Relaxed structures from a DFT study of these cases:
- F on N's site with added H near the interface of Al2O3 on GaN(0001)
- F on N's site near the interface of Al2O3 on GaN(0001)

They can include metastable forms and reference structures, such as a clean host or a free molecule. Learned potentials proposed many of the starting structures, and made any amorphous part.

A periodic cell (Al52FGa75H5N74O79, charge +1), relaxed in r2SCAN:
286
Lattice="11.4785 0 0 -0.4415 11.47 0 -0.3313 -0.3754 23.6772" pbc="T T T"
N 2.532 3.971 0.025
N 7.849 5.486 0.037
N 0.79 10.068 0.043
N 8.722 2.441 0.096
N 10.92 4.762 0.066
N 6.529 0.156 0.225
N 0.327 1.667 0.169
N 4.741 6.25 0.172
N 1.675 7.04 0.245
N 6.958 8.541 0.153
N 3.897 9.345 0.191
N 10.039 7.822 0.3
N 9.146 10.876 0.281
Ga 5.152 1.47 0.659
Ga 2.152 2.171 0.667
Ga 10.46 2.989 0.732
Ga 7.344 3.725 0.661
Ga 4.301 4.448 0.727
Ga 1.204 5.186 0.692
Ga 2.54 10.61 0.739
Ga 8.289 0.719 0.837
Ga 9.569 5.987 0.78
Ga 6.549 6.737 0.767
Ga 3.476 7.556 0.806
Ga 0.335 8.341 0.826
Ga 5.664 9.815 0.818
Ga 10.957 11.322 0.786
Ga 8.677 9.074 0.883
N 2.107 2.165 2.645
N 1.197 5.158 2.615
N 5.178 1.433 2.656
N 10.483 2.943 2.69
N 7.387 3.722 2.667
N 4.296 4.479 2.701
N 9.608 6.006 2.742
N 6.519 6.779 2.735
N 2.535 10.6 2.713
N 10.948 11.353 2.731
N 8.279 0.678 2.767
N 3.413 7.538 2.772
N 0.366 8.292 2.794
N 8.723 9.079 2.812
N 5.642 9.843 2.758
Ga 1.648 6.921 3.221
Ga 3.43 0.919 3.331
Ga 0.345 1.685 3.331
Ga 5.633 3.207 3.32
Ga 2.542 3.933 3.313
Ga 10.922 4.715 3.337
Ga 7.835 5.489 3.347
Ga 4.755 6.256 3.345
Ga 6.502 0.181 3.354
Ga 8.713 2.472 3.352
Ga 10.054 7.788 3.381
Ga 6.95 8.562 3.397
Ga 3.866 9.348 3.368
Ga 0.792 10.103 3.402
Ga 9.172 10.879 3.39
H 1.521 6.228 4.753
N 6.531 0.218 5.306
N 3.432 0.927 5.295
N 0.336 1.731 5.296
N 8.726 2.475 5.312
N 5.64 3.24 5.285
N 2.562 3.921 5.286
N 10.898 4.727 5.304
N 7.856 5.523 5.304
N 4.749 6.297 5.311
N 10.071 7.817 5.343
N 6.96 8.591 5.347
N 3.929 9.426 5.32
N 0.754 10.208 5.346
N 9.174 10.891 5.345
F 1.839 7.818 5.776
Ga 5.185 1.462 5.944
Ga 7.402 3.743 5.948
Ga 4.308 4.495 5.927
Ga 1.187 5.089 5.934
Ga 11.358 -0.005 5.995
Ga 8.286 0.701 5.964
Ga 2.107 2.164 5.968
Ga 10.476 2.958 5.972
Ga 9.614 6.026 5.97
Ga 6.559 6.791 5.956
Ga 8.715 9.11 5.98
Ga 5.682 9.932 5.965
Ga 2.547 10.64 5.985
Ga 3.717 7.701 6.07
Ga 0.142 8.589 6.124
N 8.296 0.687 7.916
N 5.174 1.462 7.891
N 2.093 2.213 7.927
N 10.519 2.973 7.93
N 7.414 3.751 7.897
N 4.317 4.525 7.865
N 1.226 5.298 7.876
N 9.609 6.039 7.914
N 6.549 6.824 7.896
N 8.761 9.106 7.927
N 5.642 9.904 7.911
N 2.53 10.638 7.931
N -0.082 -0.07 7.951
N 3.477 7.597 7.952
N 0.309 8.36 8.002
Ga 8.739 2.469 8.547
Ga 5.636 3.241 8.507
Ga 2.575 3.996 8.528
Ga 4.794 6.292 8.527
Ga 1.684 7.09 8.543
Ga 6.976 8.631 8.531
Ga 6.518 0.226 8.568
Ga 3.424 0.949 8.588
Ga 0.344 1.692 8.637
Ga 10.907 4.769 8.568
Ga 7.847 5.532 8.566
Ga 10.036 7.797 8.63
Ga 3.879 9.407 8.581
Ga 9.191 10.897 8.593
Ga 0.788 10.133 8.662
N 5.63 3.264 10.43
N 4.791 6.327 10.433
N 6.49 0.267 10.51
N 3.398 0.94 10.538
N 8.743 2.469 10.479
N 2.597 3.996 10.482
N 10.884 4.761 10.536
N 7.819 5.543 10.523
N 1.7 7.048 10.528
N 6.99 8.678 10.458
N 3.858 9.398 10.503
N 9.219 10.899 10.536
N 0.343 1.651 10.624
N 10.061 7.764 10.564
N 0.802 10.043 10.604
Ga 1.228 5.238 10.999
Ga 10.478 2.947 11.144
Ga 7.391 3.729 11.056
Ga 4.376 4.563 11.077
Ga 6.52 6.878 11.089
Ga 3.493 7.602 11.088
Ga 8.77 9.127 11.118
Ga 5.642 9.941 11.079
Ga 8.283 0.688 11.187
Ga 5.144 1.533 11.175
Ga 2.121 2.231 11.194
Ga 2.54 10.632 11.231
Ga -0.073 -0.178 11.326
Ga 9.538 6.027 11.288
Ga 0.341 8.25 11.258
H 8.319 0.633 12.718
O 1.099 5.049 12.824
O 6.596 7.395 12.847
O 4.776 1.948 12.947
O 7.315 3.369 12.873
O 4.776 4.783 12.915
O 3.892 7.523 12.886
O 9.079 8.979 12.94
O 5.347 10.016 12.888
O 1.839 2.471 13.025
O 10.398 3.021 13.076
O 9.042 6.136 13.138
O -0.249 10.73 13.115
O 2.558 10.838 13.103
O 0.231 7.863 13.155
Al 8.154 7.681 13.682
Al 5.604 3.312 13.751
Al 0.517 3.606 13.787
Al 5.307 8.401 13.815
Al 8.728 2.907 13.889
Al 4.042 6.08 13.91
Al 0.847 6.394 13.939
Al 4.168 10.911 13.949
Al 10.576 9.216 14.088
Al 1.139 11.133 14.335
Al 2.856 2.396 14.501
O 2.442 6.196 14.745
O 8.66 1.334 14.752
O -0.274 5.239 14.828
Al 9.351 5.737 14.918
O 6.97 8.632 14.861
O 5.541 0.486 15.013
O 4.125 3.592 14.992
O 4.261 9.434 14.975
O 5.087 6.867 15.065
O 9.643 7.628 15.105
O 3.057 0.742 15.21
O 0.435 0.776 15.216
O 6.658 2.982 15.222
O 8.974 4.026 15.182
O 0.708 9.6 15.233
O 9.448 10.261 15.236
O 1.375 3.143 15.337
Al 10.157 0.52 15.384
Al 7.031 1.182 15.594
O 7.538 5.955 15.663
Al 7.963 9.652 15.951
Al 6.505 7.329 16.133
Al 7.454 4.232 16.282
Al 4.503 0.851 16.501
Al 2.449 6.513 16.487
Al 0.641 2.014 16.643
Al -0.122 5.12 16.633
O 7.248 11.101 16.564
Al 4.325 3.963 16.721
Al 4.088 9.176 16.664
O 10.326 1.523 16.825
O 0.749 6.607 16.824
O 2.624 8.223 16.844
Al 0.966 9.019 16.881
O 9.751 5.829 16.968
Al 9.607 7.613 17.027
O 7.965 8.282 17.092
O 6.147 1.456 17.211
O 3.802 2.369 17.281
O 5.905 4.531 17.353
O 3.197 5.21 17.408
O 5.337 8.065 17.355
O 10.748 8.903 17.438
O 0.092 3.626 17.513
O 3.986 10.765 17.465
O 8.489 3.832 17.772
Al 9.498 2.447 18.039
Al 7.12 0.361 18.081
O 1.505 1.413 18.14
O 1.542 9.83 18.462
Al 9.052 5.364 18.702
O 8.475 1.168 18.765
Al 3.292 2.307 18.972
O 9.685 7.211 19.011
Al 5.067 7.674 19.063
Al 10.27 9.314 19.113
Al 1.532 -0.036 19.19
Al 5.88 4.635 19.179
O 5.9 10.782 19.258
O -0.634 11.03 19.296
Al 0.311 3.462 19.369
O 2.146 3.671 19.392
Al 2.915 5.325 19.369
O 4.636 6.006 19.41
O 1.645 6.636 19.438
O 3.738 8.803 19.433
O 8.681 10.119 19.374
Al 4.088 10.641 19.363
O 10.541 2.207 19.478
O 10.681 4.946 19.491
O 3.387 0.583 19.596
Al 1.932 8.44 19.647
Al 9.858 0.501 19.681
O 4.811 3.261 19.66
O 7.515 5.213 19.699
Al -0.215 6.668 19.831
O 6.492 8.085 19.944
Al 7.109 9.677 19.868
O 0.101 8.504 20.085
O 1.574 -0.302 21.134
O 6.71 2.044 21.334
O 0.519 3.593 21.298
O 3.03 5.145 21.299
O 3.974 10.605 21.329
O 9.322 0.625 21.413
O 3.41 2.262 21.531
Al 5.232 2.92 21.534
O 5.791 4.756 21.536
O 2.03 8.625 21.475
O 8.924 3.839 21.556
Al 7.583 5.123 21.637
O 10.779 6.319 21.568
O 7.232 9.749 21.64
Al 3.16 0.437 21.665
O 8.014 6.909 21.732
Al 2.232 3.622 21.804
O 4.825 7.628 21.75
O 10.02 9.255 21.753
Al 0.467 9.575 21.761
Al 8.324 2.116 21.885
Al 10.578 4.503 21.851
Al 6.624 8.059 21.886
Al 4.469 5.883 21.982
Al 3.656 8.986 22.006
Al 9.619 7.52 22.147
Al 8.756 10.47 22.136
H -0.028 1.266 22.825
H 6.233 -0.248 22.88
H 1.35 6.732 22.902
N 3.089 0.488 23.642
N 5.253 2.849 23.643

A periodic cell (Al52FGa75H5N74O79, charge +3), relaxed in r2SCAN:
286
Lattice="11.4785 0 0 -0.4415 11.47 0 -0.3313 -0.3754 23.6772" pbc="T T T"
N 2.533 3.992 0.038
N 7.848 5.492 0.036
N 0.792 10.089 0.033
N 8.726 2.452 0.096
N 10.937 4.78 0.087
N 6.534 0.169 0.218
N 0.337 1.68 0.167
N 4.751 6.255 0.159
N 6.957 8.55 0.15
N 3.904 9.367 0.169
N 1.682 7.065 0.265
N 10.029 7.834 0.291
N 9.149 10.89 0.277
Ga 5.156 1.479 0.644
Ga 7.345 3.732 0.644
Ga 2.162 2.187 0.655
Ga 10.465 2.993 0.696
Ga 4.311 4.457 0.713
Ga 1.222 5.211 0.693
Ga 6.555 6.746 0.749
Ga 2.545 10.625 0.711
Ga 8.29 0.729 0.823
Ga 9.56 6.002 0.751
Ga 3.512 7.58 0.754
Ga 0.315 8.374 0.78
Ga 5.668 9.83 0.796
Ga 10.958 11.336 0.768
Ga 8.669 9.092 0.863
N 5.181 1.437 2.653
N 2.11 2.197 2.653
N 10.496 2.942 2.684
N 7.393 3.726 2.667
N 4.304 4.485 2.701
N 1.23 5.242 2.7
N 9.606 6.011 2.73
N 6.528 6.785 2.727
N 3.453 7.563 2.741
N 5.644 9.853 2.748
N 2.536 10.615 2.697
N 10.952 11.367 2.73
N 8.283 0.687 2.764
N 0.341 8.326 2.769
N 8.716 9.092 2.802
Ga 1.683 7.038 3.05
Ga 10.922 4.71 3.212
Ga 6.503 0.185 3.339
Ga 3.436 0.931 3.313
Ga 0.36 1.687 3.312
Ga 8.712 2.477 3.326
Ga 5.64 3.205 3.307
Ga 2.561 3.957 3.315
Ga 7.832 5.49 3.331
Ga 4.773 6.254 3.323
Ga 10.029 7.801 3.349
Ga 3.872 9.371 3.338
Ga 6.946 8.568 3.38
Ga 0.799 10.12 3.371
Ga 9.173 10.887 3.373
H -0.212 5.954 4.911
N 11.03 5.008 5.244
N 6.517 0.187 5.298
N 3.428 0.918 5.285
N 0.358 1.715 5.295
N 8.738 2.485 5.3
N 5.646 3.218 5.28
N 2.567 3.96 5.296
N 7.834 5.509 5.299
N 4.75 6.275 5.292
N 10.048 7.802 5.329
N 6.953 8.584 5.334
N 3.86 9.36 5.302
N 0.788 10.11 5.33
N 9.187 10.891 5.333
F 1.684 7.031 5.363
Ga 5.188 1.445 5.946
Ga 4.343 4.482 5.938
Ga 11.381 -0.072 5.994
Ga 8.27 0.67 5.959
Ga 2.133 2.154 5.983
Ga 10.446 2.773 6.036
Ga 7.391 3.734 5.959
Ga 9.496 6.07 6.045
Ga 6.537 6.794 5.952
Ga 3.652 7.63 6.018
Ga 8.702 9.12 5.974
Ga 5.649 9.892 5.957
Ga 2.552 10.63 5.988
Ga 1.262 4.984 6.143
Ga 0.156 8.502 6.086
N -0.072 -0.092 7.939
N 8.298 0.672 7.903
N 5.175 1.445 7.886
N 2.099 2.199 7.931
N 10.525 2.966 7.925
N 7.415 3.739 7.898
N 4.315 4.506 7.869
N 9.594 6.021 7.945
N 6.537 6.811 7.888
N 3.422 7.567 7.892
N 0.341 8.309 7.95
N 8.766 9.09 7.915
N 5.63 9.879 7.894
N 2.53 10.623 7.921
N 1.223 5.247 7.992
Ga 5.639 3.221 8.519
Ga 4.779 6.283 8.521
Ga 6.974 8.617 8.534
Ga 6.513 0.202 8.566
Ga 3.433 0.925 8.601
Ga 8.72 2.448 8.567
Ga 2.609 3.949 8.603
Ga 10.879 4.752 8.63
Ga 7.818 5.52 8.599
Ga 1.682 7.063 8.6
Ga 10.04 7.792 8.637
Ga 3.869 9.38 8.567
Ga 9.193 10.881 8.597
Ga 0.363 1.661 8.662
Ga 0.797 10.103 8.654
N 5.636 3.25 10.431
N 4.782 6.318 10.421
N 6.493 0.25 10.498
N 3.401 0.918 10.538
N 8.75 2.451 10.482
N 2.61 3.971 10.526
N 7.812 5.532 10.537
N 1.699 7.029 10.55
N 6.989 8.666 10.452
N 3.855 9.373 10.482
N 9.222 10.885 10.529
N 0.348 1.635 10.627
N 10.878 4.741 10.565
N 10.068 7.753 10.557
N 0.8 10.016 10.588
Ga 1.231 5.215 11.03
Ga 7.395 3.714 11.072
Ga 4.392 4.552 11.098
Ga 6.512 6.873 11.103
Ga 3.495 7.59 11.107
Ga 8.768 9.115 11.125
Ga 5.636 9.927 11.082
Ga 8.281 0.666 11.195
Ga 5.151 1.515 11.181
Ga 2.131 2.201 11.228
Ga 10.479 2.922 11.178
Ga 2.54 10.607 11.232
Ga 9.532 6.021 11.314
Ga 0.339 8.236 11.284
Ga -0.513 11.268 11.333
H 8.318 0.6 12.724
O 1.104 5.038 12.843
O 6.595 7.405 12.849
O 4.777 1.939 12.94
O 7.322 3.348 12.875
O 4.808 4.785 12.918
O 3.9 7.518 12.891
O 9.083 8.967 12.937
O 5.327 10.025 12.881
O 1.833 2.452 13.04
O 10.4 3.01 13.09
O 9.04 6.132 13.144
O -0.246 10.716 13.112
O 2.549 10.823 13.091
O 0.232 7.845 13.157
Al 8.151 7.68 13.697
Al 5.61 3.298 13.76
Al 0.517 3.601 13.811
Al 5.305 8.417 13.826
Al 8.727 2.907 13.912
Al 4.064 6.076 13.918
Al 0.861 6.389 13.959
Al 4.152 10.934 13.959
Al 10.574 9.206 14.106
Al 1.14 11.114 14.345
Al 2.858 2.382 14.513
O 2.463 6.184 14.744
O 8.672 1.328 14.754
O -0.263 5.233 14.84
Al 9.361 5.739 14.93
O 6.97 8.642 14.864
O 5.56 0.493 15.012
O 4.132 3.585 14.983
O 4.261 9.449 14.976
O 5.092 6.876 15.075
O 9.641 7.63 15.106
O 3.086 0.715 15.188
O 0.452 0.761 15.238
O 6.676 2.985 15.221
O 8.98 4.033 15.192
O 0.705 9.572 15.228
O 9.45 10.264 15.238
O 1.387 3.135 15.346
Al 10.17 0.522 15.398
Al 7.046 1.182 15.602
O 7.549 5.968 15.67
Al 7.963 9.663 15.954
Al 6.509 7.339 16.143
Al 7.457 4.242 16.285
Al 4.523 0.854 16.501
Al 2.479 6.526 16.479
Al -0.097 5.155 16.644
O 7.259 11.112 16.576
Al 0.647 2.031 16.655
Al 4.324 3.965 16.714
Al 4.1 9.192 16.666
O 10.335 1.56 16.821
O 0.762 6.67 16.775
O 2.653 8.226 16.854
Al 0.963 8.959 16.871
O 9.77 5.84 16.982
Al 9.595 7.619 17.034
O 7.961 8.294 17.099
O 6.155 1.468 17.214
O 3.8 2.368 17.264
O 5.901 4.54 17.345
O 3.189 5.208 17.411
O 5.342 8.078 17.363
O 10.741 8.902 17.438
O 0.131 3.667 17.527
O 3.997 10.776 17.475
O 8.49 3.848 17.778
Al 9.488 2.457 18.043
Al 7.122 0.372 18.089
O 1.521 1.435 18.152
O 1.538 9.82 18.453
Al 9.054 5.371 18.712
O 8.478 1.176 18.773
Al 3.268 2.305 18.946
O 9.679 7.207 19.027
Al 5.068 7.681 19.066
Al 10.279 9.337 19.103
Al 1.541 -0.037 19.177
Al 5.876 4.636 19.166
O 5.908 10.791 19.266
O -0.626 11.048 19.282
Al 0.313 3.47 19.375
O 2.149 3.676 19.422
Al 2.91 5.333 19.366
O 4.633 6.013 19.419
O 1.633 6.642 19.424
O 8.694 10.13 19.396
Al 4.098 10.654 19.366
O 10.542 2.221 19.475
O 10.673 4.947 19.535
O 3.744 8.813 19.461
O 3.388 0.592 19.602
Al 1.931 8.446 19.641
Al 9.868 0.514 19.682
O 4.805 3.264 19.651
O 7.509 5.212 19.702
Al -0.219 6.68 19.842
O 6.496 8.089 19.946
Al 7.116 9.682 19.864
O 0.095 8.518 20.09
O 1.576 -0.294 21.131
O 6.712 2.05 21.341
O 0.518 3.586 21.318
O 3.018 5.168 21.306
O 3.982 10.626 21.333
O 9.335 0.641 21.418
Al 5.23 2.925 21.507
O 5.79 4.752 21.539
O 2.026 8.627 21.475
Al 3.162 0.451 21.647
O 3.417 2.276 21.552
O 8.929 3.851 21.574
Al 7.579 5.126 21.618
O 10.795 6.339 21.59
O 7.233 9.756 21.643
O 8.012 6.91 21.734
Al 0.467 9.584 21.741
Al 2.235 3.633 21.789
Al 10.585 4.519 21.832
O 4.83 7.634 21.754
O 10.024 9.266 21.766
Al 8.329 2.125 21.873
Al 6.626 8.065 21.873
Al 4.474 5.89 21.957
Al 3.661 8.998 21.97
Al 9.614 7.534 22.13
Al 8.758 10.481 22.123
H -0.009 1.275 22.822
H 6.237 -0.234 22.873
H 1.348 6.738 22.919
N 3.089 0.505 23.642
N 5.259 2.856 23.651

A periodic cell (Al52FGa75H5N74O79, net moment 1 μB), relaxed in r2SCAN:
286
Lattice="11.4785 0 0 -0.4415 11.47 0 -0.3313 -0.3754 23.6772" pbc="T T T"
N 2.539 3.982 0.033
N 7.862 5.495 0.025
N 0.796 10.089 0.019
N 8.732 2.451 0.09
N 10.931 4.774 0.067
N 4.759 6.255 0.143
N 6.968 8.549 0.144
N 6.542 0.171 0.215
N 0.336 1.682 0.162
N 1.688 7.054 0.239
N 3.915 9.369 0.167
N 10.046 7.832 0.28
N 9.155 10.883 0.275
Ga 5.164 1.482 0.658
Ga 2.16 2.179 0.673
Ga 10.468 3 0.736
Ga 7.354 3.736 0.661
Ga 4.312 4.462 0.73
Ga 1.211 5.194 0.7
Ga 2.55 10.625 0.726
Ga 8.3 0.729 0.837
Ga 9.578 5.999 0.781
Ga 6.561 6.745 0.764
Ga 3.512 7.576 0.763
Ga 0.335 8.369 0.797
Ga 5.68 9.83 0.812
Ga 10.965 11.339 0.782
Ga 8.687 9.081 0.883
N 5.189 1.445 2.649
N 2.112 2.181 2.645
N 1.21 5.193 2.633
N 10.495 2.961 2.691
N 7.395 3.734 2.662
N 4.301 4.494 2.7
N 9.618 6.019 2.74
N 6.528 6.787 2.729
N 3.455 7.566 2.715
N 5.658 9.855 2.749
N 2.545 10.616 2.693
N 10.954 11.368 2.723
N 8.289 0.689 2.764
N 0.37 8.325 2.763
N 8.738 9.084 2.809
Ga 1.682 6.983 3.06
Ga 3.44 0.932 3.327
Ga 0.351 1.695 3.34
Ga 5.641 3.219 3.323
Ga 2.549 3.947 3.329
Ga 10.933 4.733 3.345
Ga 6.511 0.19 3.357
Ga 8.721 2.483 3.354
Ga 7.844 5.5 3.354
Ga 4.762 6.27 3.356
Ga 10.073 7.798 3.394
Ga 6.964 8.568 3.401
Ga 3.879 9.365 3.351
Ga 0.803 10.127 3.397
Ga 9.181 10.886 3.393
F 1.853 6.395 4.89
N 6.526 0.199 5.308
N 3.447 0.92 5.288
N 0.34 1.721 5.303
N 8.726 2.473 5.312
N 5.646 3.242 5.287
N 2.565 3.892 5.301
N 10.923 4.738 5.31
N 7.861 5.534 5.31
N 4.728 6.316 5.32
N 6.983 8.59 5.346
N 3.905 9.398 5.303
N 0.767 10.209 5.335
N 9.18 10.889 5.343
N 10.133 7.819 5.353
Ga 5.195 1.461 5.946
Ga 4.31 4.501 5.929
Ga 11.364 -0.027 5.999
Ga 8.285 0.69 5.964
Ga 2.118 2.136 5.976
Ga 10.475 2.95 5.975
Ga 7.407 3.751 5.951
Ga 1.18 4.972 6.034
Ga 9.627 6.039 5.978
Ga 6.536 6.801 5.957
Ga 3.536 7.67 6.034
H 1.84 8.021 6.003
Ga 8.755 9.1 5.983
Ga 5.669 9.898 5.961
Ga 2.553 10.638 5.977
Ga 0.295 8.511 6.108
N 8.293 0.679 7.918
N 5.174 1.457 7.895
N 2.095 2.201 7.938
N 10.517 2.967 7.937
N 7.414 3.748 7.902
N 4.314 4.516 7.873
N 1.222 5.275 7.935
N 9.609 6.034 7.924
N 6.541 6.82 7.9
N 3.449 7.578 7.949
N 8.76 9.1 7.931
N 5.632 9.892 7.909
N 2.529 10.63 7.928
N -0.081 -0.075 7.957
N 0.307 8.352 8.028
Ga 8.735 2.46 8.549
Ga 5.638 3.237 8.509
Ga 4.783 6.291 8.516
Ga 6.974 8.625 8.526
Ga 6.513 0.214 8.563
Ga 3.426 0.936 8.594
Ga 0.345 1.685 8.644
Ga 2.584 3.975 8.56
Ga 10.893 4.759 8.597
Ga 7.842 5.532 8.566
Ga 1.67 7.083 8.58
Ga 10.037 7.796 8.63
Ga 3.869 9.388 8.57
Ga 9.19 10.89 8.592
Ga 0.787 10.124 8.661
N 5.632 3.26 10.436
N 4.785 6.323 10.431
N 6.487 0.257 10.51
N 3.4 0.932 10.548
N 8.74 2.459 10.485
N 2.601 3.982 10.512
N 7.816 5.538 10.528
N 6.988 8.672 10.457
N 3.853 9.386 10.502
N 9.216 10.893 10.539
N 0.344 1.645 10.639
N 10.877 4.752 10.562
N 1.695 7.036 10.562
N 10.059 7.758 10.573
N 0.803 10.037 10.612
Ga 1.225 5.223 11.012
Ga 7.392 3.725 11.058
Ga 4.379 4.56 11.084
Ga 6.515 6.874 11.082
Ga 3.489 7.592 11.097
Ga 8.767 9.121 11.114
Ga 5.637 9.931 11.072
Ga 8.278 0.678 11.186
Ga 5.147 1.528 11.178
Ga 2.122 2.218 11.215
Ga 10.473 2.935 11.152
Ga 2.54 10.624 11.231
Ga 9.532 6.023 11.295
Ga 0.337 8.246 11.267
Ga -0.516 11.286 11.322
H 8.305 0.625 12.719
O 1.102 5.038 12.842
O 6.587 7.391 12.846
O 7.315 3.376 12.883
O 4.774 4.785 12.925
O 3.882 7.513 12.899
O 9.071 8.977 12.943
O 5.348 10 12.888
O 4.79 1.947 12.951
O 1.833 2.463 13.054
O 10.391 3.01 13.09
O 9.027 6.136 13.15
O -0.253 10.722 13.115
O 2.562 10.848 13.113
O 0.224 7.866 13.178
Al 8.143 7.68 13.677
Al 5.602 3.317 13.75
Al 0.505 3.599 13.795
Al 5.299 8.383 13.813
Al 8.725 2.907 13.891
Al 4.026 6.07 13.926
Al 0.836 6.388 13.944
Al 4.177 10.892 13.941
Al 10.571 9.213 14.083
Al 1.133 11.156 14.321
Al 2.837 2.415 14.537
O 8.645 1.334 14.756
O -0.294 5.241 14.828
O 2.425 6.203 14.767
Al 9.337 5.738 14.922
O 6.965 8.624 14.866
O 5.523 0.477 15.017
O 4.113 3.61 15.001
O 4.252 9.42 14.976
O 5.082 6.858 15.07
O 9.647 7.627 15.114
O 0.411 0.799 15.181
O 3.027 0.765 15.24
O 6.644 2.982 15.233
O 8.974 4.018 15.193
O 0.715 9.64 15.243
O 9.443 10.251 15.236
Al 10.139 0.509 15.372
O 1.35 3.163 15.368
Al 7.015 1.178 15.594
O 7.53 5.945 15.663
Al 7.958 9.644 15.955
Al 6.501 7.32 16.134
Al 7.457 4.224 16.294
Al 4.487 0.848 16.503
Al 2.419 6.496 16.513
Al 0.618 1.982 16.638
Al -0.156 5.065 16.628
O 7.243 11.097 16.56
Al 4.341 3.969 16.729
Al 4.07 9.16 16.663
O 10.316 1.452 16.844
O 0.744 6.498 16.907
O 2.586 8.22 16.852
Al 0.978 9.108 16.894
O 9.733 5.824 16.969
Al 9.621 7.611 17.024
O 7.971 8.274 17.095
O 6.137 1.447 17.211
O 3.806 2.377 17.286
O 5.918 4.533 17.369
O 3.226 5.22 17.421
O 5.327 8.059 17.353
O 10.771 8.902 17.439
O -0.01 3.564 17.516
O 3.973 10.755 17.457
O 8.495 3.822 17.779
Al 9.543 2.458 18.033
Al 7.134 0.371 18.08
O 1.492 1.402 18.123
O 1.558 9.862 18.474
Al 9.058 5.362 18.698
O 8.482 1.187 18.763
Al 3.312 2.325 18.98
O 9.7 7.223 19.007
Al 5.072 7.679 19.065
Al 10.266 9.303 19.118
Al 1.527 -0.016 19.203
Al 5.893 4.643 19.197
O 5.901 10.79 19.247
O 8.677 10.123 19.347
O -0.634 11.019 19.309
Al 0.31 3.456 19.377
O 2.138 3.677 19.356
Al 2.925 5.325 19.367
O 4.646 6.014 19.426
O 3.745 8.812 19.424
Al 4.087 10.653 19.351
O 10.553 2.194 19.501
O 10.695 4.95 19.477
O 1.671 6.644 19.456
O 3.392 0.602 19.586
Al 1.943 8.448 19.644
Al 9.856 0.497 19.674
O 4.814 3.272 19.662
O 7.531 5.223 19.697
Al -0.193 6.668 19.814
O 6.502 8.091 19.933
Al 7.11 9.686 19.859
O 0.117 8.507 20.076
O 1.581 -0.279 21.129
O 6.72 2.056 21.326
O 0.533 3.606 21.296
O 3.042 5.137 21.29
O 3.982 10.623 21.31
O 9.319 0.624 21.405
O 3.411 2.276 21.522
Al 5.242 2.929 21.543
O 5.809 4.761 21.515
O 2.042 8.65 21.465
O 8.94 3.846 21.55
Al 7.6 5.131 21.64
O 10.79 6.324 21.554
O 7.237 9.757 21.63
Al 3.169 0.452 21.662
O 8.023 6.918 21.719
O 4.833 7.64 21.733
O 10.022 9.262 21.727
Al 0.474 9.592 21.748
Al 2.239 3.63 21.823
Al 8.335 2.122 21.879
Al 10.59 4.512 21.856
Al 6.634 8.067 21.882
Al 4.484 5.89 21.956
Al 3.671 9.006 21.989
Al 9.628 7.526 22.13
Al 8.76 10.475 22.135
H -0.017 1.282 22.818
H 6.246 -0.231 22.87
H 1.351 6.729 22.895
N 3.099 0.503 23.631
N 5.261 2.862 23.631
